Calculated properties

Q: What does r2SCAN give for Ta incorporated on the Hf sublattice adjacent to Sr incorporated on the Hf sublattice in HfZrO4 (hafnium zirconium oxide) (Pc, No. 7) (polar orthorhombic, layer-by-layer Hf/Zr ordering on (001), defect charge -1) (remark: such values missed their lab check)?
A: The initial-state O 1s BE shift vs. pristine bulk (one atom at 4.2 Å from the defect center, lower-valued of 2 distinct environments there) is -0.41 eV and the initial-state O 1s core-level binding energy shift relative to the pristine crystal for an atom 4.2 Å from the defect center (higher value of 2 inequivalent site types at that distance) is -0.34 eV.

Task: estimate the r2SCAN result for H at an interstitial site adjacent to Ca incorporated on the Al sublattice in sapphire (Al2O3) (defect charge of 0) (remark: such values missed their lab check).
Answer: defect-induced change in the 1s binding energy of one oxygen atom 0.9 Å from the center of the defect (initial-state model, relative to the perfect crystal) 1.75 eV, defect-induced change in the 1s binding energy of one oxygen atom 2.0 Å from the center of the defect (initial-state model, relative to the perfect crystal) -0.46 eV, defect-induced change in the 1s binding energy of one oxygen atom 2.3 Å from the center of the defect (initial-state model, relative to the perfect crystal) -0.70 eV, defect-induced change in the 1s binding energy of one oxygen atom 2.4 Å from the center of the defect (initial-state model, relative to the perfect crystal) -0.41 eV, defect-induced change in the 1s binding energy of one oxygen atom 2.6 Å from the center of the defect (initial-state model, relative to the perfect crystal) 0.09 eV and defect-induced change in the 1s binding energy of one oxygen atom 2.7 Å from the center of the defect (initial-state model, relative to the perfect crystal) 0.26 eV

Task: estimate the r2SCAN result for Ta incorporated on the Hf sublattice adjacent to C incorporated on the O sublattice in m-HfO2 (O site (4 × Hf, 2.14–2.25 Å), q = -1) (remark: such values missed their lab check).
Answer: defect-induced change in the 1s binding energy of one oxygen atom 4.7 Å from the center of the defect (initial-state model, relative to the perfect crystal) -0.33 eV and defect-induced change in the 1s binding energy of one oxygen atom 5.0 Å from the center of the defect (initial-state model, relative to the perfect crystal) -0.34 eV

Q: What does r2SCAN give for F on O's site next to Zr on La's site in hexagonal La2O3 (P-3m1) (charge +2, on the O site with 6 La at 2.73 Å) (remark: such values missed their lab check)?
A: The defect-induced change in the 1s binding energy of one oxygen atom 3.6 Å from the center of the defect (initial-state model, relative to the perfect crystal) is 0.22 eV, the defect-induced change in the 1s binding energy of one oxygen atom 4.2 Å from the center of the defect (initial-state model, relative to the perfect crystal) is 0.19 eV and the defect-induced change in the 1s binding energy of one oxygen atom 4.3 Å from the center of the defect (initial-state model, relative to the perfect crystal) is 0.18 eV.